Simulation summary

* amorphous InGaZnO₄ with an areal OH density of 6.9 groups/nm², reaction O-H* + WF6 → O-WF5* + HF (first ligand exchange), 1.16 nm² supercell: r2SCAN+rVV10 (remark: one patch of a glass that a learned potential made; other bonds change too) zero-point correction to the activation barrier (from the adsorbed state) -0.06 eV, zero-point correction to the transition-state energy (relative to the separated reactants) 0.02 eV, zero-point correction to the adsorption energy before reaction 0.07 eV, zero-point correction to the reaction energy (from the separated reactants to the separated products) -0.07 eV
* amorphous indium gallium zinc oxide with an atomic ratio of In:Ga:Zn = 2:1:1, O atom (bonded to 4 In; 2.75 Å from the defect) at an O vacancy holding one H (charge -1; as H on metal; the missing O was bonded to 2 In and 2 Zn; nearest metals Zn at 1.5 Å, In at 2.1 Å, In at 2.2 Å, Zn at 2.4 Å and In at 3.4 Å): r²SCAN (remark: such values missed their lab check; a learned potential made the glass; it may ionize in a larger cell; metals trap two of the electrons, and in HSE06 such forms are almost never as stable as charge +1) quadrupole coupling C_Q of ¹⁷O 1.97 MHz, field-gradient asymmetry η 0.76
* the gas-phase reaction InMe2(NC4H8) → InMe2 + NC4H8, NC4H8: pyrrolidino: CCSD(T)//PBE0-D3(BJ) (remark: not checked against measurements) bond dissociation enthalpy at 298 K 266.5 kJ/mol
* Si(001)–Al₂O₃ interface, O atom (bonded to 3 Al at 1.75 to 2.10 Å; 6.9 Å into the amorphous Al2O3 from the interface) in a stack: r2SCAN ΔSCF on HSE06 geometries (remark: atoms' shifts narrowly missed their lab check; one small model of the interface) core-level O 1s binding-energy shift (relative to the mean line inside the amorphous Al2O3) -0.61 eV